First-principles data

Q: What does LDA give for La4LuSc3O12 [P-1] (remark: doubtful: it includes the strain energy of another functional's geometry)?
A: The mixing enthalpy with respect to Pnma LaLuO3 and Pnma LaScO3 is 6.340 meV per atom.